First-principles data

crystal & symmetry & method & Debye temperature from elastic constants [K] \\
\hline
ordered In0.75Al0.25Sb & Pmm2, no. 25 & PET-OMAD-S+D3(BJ) (machine-learned potential) & 206.4 \\